DFT results

Compound	Space group	System	Method	Remark	Result
monoclinic ZrO2	P21/c	F on O's site next to interstitial H, in its lowest form at each charge	HSE06 hybrid DFT	it may have changed its form; not checked against measurements	formation enthalpy change of the defect in charge state 0 with -2% equibiaxial strain in the (001) plane 2 meV
4H-silicon carbide	-	S substituting for Si (SSi), energetically preferred configuration in each charge state	HSE06 hybrid DFT	the same atoms are lower as another defect; a charge isn't stable at this strain; not checked against measurements	strain-induced shift in formation energy under -2% in-plane biaxial strain on (001), q = +1, EF = E_VBM 223 meV
HfZrO4	Pc	Al on Hf's site, an ordered alloy, in its lowest form at each charge	HSE06 hybrid DFT	it may have changed its form; not checked against measurements	strain-induced shift in formation energy under -2% in-plane biaxial strain on (001), q = -1, EF = E_VBM -181 meV
wurtzite zinc oxide	#186	C substituting for O (CO), energetically preferred configuration in each charge state	HSE06 hybrid DFT	it may have changed its form; not checked against measurements	formation enthalpy change of the defect in charge state 0 with -2% equibiaxial strain in the (001) plane -35 meV
anatase titanium dioxide	#141	Fe substituting for Ti (FeTi), energetically preferred configuration in each charge state	HSE06 hybrid DFT	the supercell may bias an open shell's anisotropy; it may have changed its form; not checked against measurements	formation enthalpy change of the defect in charge state 0 with -2% equibiaxial strain in the (001) plane -28 meV
beta-gallium(III) oxide	#12	pair made of H at an interstitial site and N substituting for O (H_i–N_O), energetically preferred configuration in each charge state	HSE06 hybrid DFT	the pair may not be bound; a charge isn't stable at this strain; not checked against measurements	strain-induced shift in formation energy under -2% in-plane biaxial strain on (001), q = +2, EF = E_VBM 499 meV
2H-aluminum nitride	-	pair made of Si substituting for Al and B substituting for Al (SiAl–BAl), energetically preferred configuration in each charge state	HSE06 hybrid DFT	it may have changed its form; not checked against measurements	strain-induced shift in formation energy under -2% in-plane biaxial strain on (001), q = +1, EF = E_VBM -716 meV
hexagonal gallium nitride	-	Ni substituting for Ga (NiGa), energetically preferred configuration in each charge state	HSE06 hybrid DFT	it may have changed its form; not checked against measurements	strain-induced shift in formation energy under -2% in-plane biaxial strain on (001), q = -1, EF = E_VBM -40 meV